DFT results

Compound	Symmetry	Method	Theoretical smallest direct gap [eV]
CrN2	No. 187	GGA-PBEsol	0.980
K2SbBr5	No. 5	rMGGAC	2.054